First-principles data

crystal & symmetry & functional & net moment [μB per atom] \\
\hline
CrBiO4 & No. 15 & AM05 & 0.17 \\